{"compound": "monoclinic BaAs2O6", "space_group": "C2/c", "method": "the study of doping limits (r²SCAN, against HSE06's band edges)", "n-type doping limit below the conduction-band bottom [eV]": 0.84, "p-type doping limit above the valence-band top [eV]": 1.33}
{"compound": "orthorhombic Sr3CrN4", "space_group": "Pbca", "method": "the study of doping limits (r²SCAN, against HSE06's band edges)", "n-type doping limit below the conduction-band bottom [eV]": -0.73, "p-type doping limit above the valence-band top [eV]": 0.74, "lower doping limit [eV]": -0.73}
{"compound": "monoclinic InAl2P3", "space_group": "Cc", "method": "the study of doping limits (r²SCAN, against HSE06's band edges)", "n-type doping limit below the conduction-band bottom [eV]": -0.49, "p-type doping limit above the valence-band top [eV]": -0.10, "higher doping limit [eV]": -0.10}
{"compound": "rhombohedral CdInPSe", "space_group": "R3m", "method": "the study of doping limits (r²SCAN, against HSE06's band edges)", "n-type doping limit below the conduction-band bottom [eV]": -0.56, "p-type doping limit above the valence-band top [eV]": 0.54, "lower doping limit [eV]": -0.56}
{"compound": "orthorhombic CuTaS3", "space_group": "Pnma", "method": "the study of doping limits (r²SCAN, against HSE06's band edges)", "n-type doping limit below the conduction-band bottom [eV]": -0.687, "p-type doping limit above the valence-band top [eV]": -0.24}
{"compound": "trigonal SrMg2Sb2", "space_group": "P-3m1", "method": "the study of doping limits (r²SCAN+rVV10, against HSE06's band edges)", "n-type doping limit below the conduction-band bottom [eV]": -0.35, "p-type doping limit above the valence-band top [eV]": -0.27, "lower doping limit [eV]": -0.35}
{"compound": "orthorhombic CdP2", "space_group": "Pna21", "method": "the study of doping limits (r²SCAN, against HSE06's band edges)", "n-type doping limit below the conduction-band bottom [eV]": -0.051, "p-type doping limit above the valence-band top [eV]": -0.34}
{"compound": "orthorhombic InGa2N3", "space_group": "Cmc21", "method": "the study of doping limits (r²SCAN, against HSE06's band edges)", "n-type doping limit below the conduction-band bottom [eV]": -1.40, "p-type doping limit above the valence-band top [eV]": 0.11}
{"compound": "Cu2CdSiTe2S2", "space_group": "C2", "method": "the study of doping limits (r²SCAN, against HSE06's band edges)", "n-type doping limit below the conduction-band bottom [eV]": 1.00, "p-type doping limit above the valence-band top [eV]": -0.12, "lower doping limit [eV]": -0.12}
{"compound": "wurtzite CdSe", "method": "the study of doping limits (r²SCAN, against HSE06's band edges)", "n-type doping limit below the conduction-band bottom [eV]": -0.97, "p-type doping limit above the valence-band top [eV]": -0.23}
{"compound": "monoclinic Pb5Hf3Ti2O15", "space_group": "Cm", "method": "the study of doping limits (r²SCAN, against HSE06's band edges)", "n-type doping limit below the conduction-band bottom [eV]": 1.22}
{"compound": "Ag2ZnSiTe4", "space_group": "I-4", "method": "the study of doping limits (r²SCAN, against HSE06's band edges)", "n-type doping limit below the conduction-band bottom [eV]": 0.763, "p-type doping limit above the valence-band top [eV]": -0.05}
{"compound": "orthorhombic CsBaPS4", "space_group": "Pnma", "method": "the study of doping limits (r²SCAN, against HSE06's band edges)", "n-type doping limit below the conduction-band bottom [eV]": 0.98, "p-type doping limit above the valence-band top [eV]": 0.11}
{"compound": "beta-Si3N4", "method": "the study of doping limits (r²SCAN, against HSE06's band edges)", "n-type doping limit below the conduction-band bottom [eV]": 0.48, "p-type doping limit above the valence-band top [eV]": -1.00}
{"compound": "In5SnSb3Te", "space_group": "P1", "method": "the study of doping limits (r²SCAN, against HSE06's band edges)", "n-type doping limit below the conduction-band bottom [eV]": -0.33, "p-type doping limit above the valence-band top [eV]": 0.27, "higher doping limit [eV]": 0.27}
{"compound": "rhombohedral Ba4SrZr5O15", "space_group": "R-3m", "method": "the study of doping limits (r²SCAN, against HSE06's band edges)", "n-type doping limit below the conduction-band bottom [eV]": -0.36}
{"compound": "orthorhombic PbIn4Te7", "space_group": "Pmn21", "method": "the study of doping limits (r²SCAN+rVV10, against HSE06's band edges)", "n-type doping limit below the conduction-band bottom [eV]": 0.53}
{"compound": "TlInS2-III", "space_group": "P63/mmc", "method": "the study of doping limits (r²SCAN, against HSE06's band edges)", "n-type doping limit below the conduction-band bottom [eV]": -0.34, "p-type doping limit above the valence-band top [eV]": -0.16}
{"compound": "LiNbO3-type ZnSnO3", "space_group": "R3c", "method": "the study of doping limits (r²SCAN, against HSE06's band edges)", "n-type doping limit below the conduction-band bottom [eV]": -0.87, "p-type doping limit above the valence-band top [eV]": 1.81}
{"compound": "rhombohedral In2(CN2)3", "space_group": "R-3c", "method": "the study of doping limits (r²SCAN+rVV10, against HSE06's band edges)", "n-type doping limit below the conduction-band bottom [eV]": -0.33, "p-type doping limit above the valence-band top [eV]": 1.37}
{"compound": "tetragonal AgZn2InTe4", "space_group": "I-42m", "method": "the study of doping limits (r²SCAN, against HSE06's band edges)", "n-type doping limit below the conduction-band bottom [eV]": 0.392, "p-type doping limit above the valence-band top [eV]": 0.21}
{"compound": "wurtzite CdS", "space_group": "P63mc", "method": "the study of doping limits (r²SCAN+rVV10, against HSE06's band edges)", "n-type doping limit below the conduction-band bottom [eV]": -0.81, "p-type doping limit above the valence-band top [eV]": -0.05}
{"compound": "Cs3GaO3", "space_group": "C2/m", "method": "the study of doping limits (r²SCAN, against HSE06's band edges)", "n-type doping limit below the conduction-band bottom [eV]": 0.82}
{"compound": "SrAgSF", "space_group": "P4/nmm", "method": "the study of doping limits (r²SCAN+rVV10, against HSE06's band edges)", "n-type doping limit below the conduction-band bottom [eV]": 1.52, "p-type doping limit above the valence-band top [eV]": -0.37, "higher doping limit [eV]": 1.52}